Crystal, Space group, Theory, Remark, Result
rhombohedral Mn2Cr3MoO8, R-3m, r2SCAN+U, the magnetic order is undecided, net spin moment 0.43 μB/atom
ZnSc2S4, Fd-3m, DD-r2SCANH with spin-orbit coupling, -, DD-r2SCANH minimum direct gap minus fundamental gap 0.00 eV